First-principles data

HSE06 hybrid DFT gives S on O's site next to interstitial F in alpha-quartz SiO2 (P3221) (in its lowest form at each charge) (remark: the supercell may bias an open shell's anisotropy; it may have changed its form; not checked against measurements) a thermodynamic transition level ε(0/-1) relative to the valence band maximum under +2% biaxial strain in the (001) plane of 3.666 eV.